Simulation summary

RPBE on r2SCAN geometries predicts that Os migration by the interstitial mechanism in NbB2 in P6/mmm (remark: not checked against measurements) has a migration barrier (within the (001) plane) of 3.77 eV, a upper bound on the migration barrier (in all three dimensions) of 4.11 eV, a solution energy at the highest saddle (against bulk Os) of 10.97 eV, an energy of the true interstitial above the lowest form, where it takes a host atom's site of 3.12 eV and a migration barrier as a true interstitial, never resting on a host atom's site of 0.65 eV.